First-principles data

When Al3Cu3SiSe8 [P-4] is calculated with PET-OMAD-S (machine-learned potential), the lowest ω_opt(Γ) (< 0 if imaginary) is 54.25 cm^-1.
When PdZr2Sb3 [P-4m2] (+3% biaxial strain in the (001) plane) is calculated with PBEsol, the lowest ω_opt(Γ) (< 0 if imaginary) is 56.10 cm^-1.
We ran r2SCAN+D3(BJ) on NbS2F2 [P-1] and found that its lowest ω_opt(Γ) (< 0 if imaginary) is 120.3 cm^-1.
We ran r2SCAN on PbRhTiLi [F-43m] (+0.5% uniaxial strain along [001]) and found that its lowest ω_opt(Γ) (< 0 if imaginary) is 160.9 cm^-1, its relative permittivity εr (electronic contribution, averaged over directions) is 21.22 and its orientationally averaged refractive index in the long-wavelength limit is 4.606.
When BaGe2 [P-3m1] is calculated with HSE12s, the lowest ω_opt(Γ) (< 0 if imaginary) is 101.4 cm^-1.
We ran PET-MAD-S 1.6 (machine-learned potential) on AlIn5As3Sb3 [P3m1] and found that its lowest ω_opt(Γ) (< 0 if imaginary) is 24.93 cm^-1.
When PdBaO3 [P6322] is calculated with r2SCAN+D3(BJ), the lowest ω_opt(Γ) (< 0 if imaginary) is -66.56 cm^-1, the relative permittivity εr (electronic contribution, averaged over directions) is 4.897, the orientationally averaged refractive index in the long-wavelength limit is 2.213 and the Δn (ne − no) is 0.639.
We ran PET-MAD-S 1.6 (machine-learned potential) on WCaF6 [Fm-3m] and found that its lowest ω_opt(Γ) (< 0 if imaginary) is 83.73 cm^-1.